First-principles data

| formula | space group | theory | result |
|---|---|---|---|
| SrRhGa6 | P4/mmm | PET-MAD-S 1.6 (machine-learned potential) | lowest ω_opt(Γ) (< 0 if imaginary) 68.02 cm^-1 |
| BaCa5Sr2Ta4O18 | P-6 | PBEsol | elastic Debye temperature θD 383.2 K |
| GaAl2P2As | Imm2 | PET-OMat-S (machine-learned potential) | volume per atom 22 Å³ per atom |
| Au3BiTe4 | C2/m | HSE06 | lowest ω_opt(Γ) (< 0 if imaginary) -69.67 cm^-1 |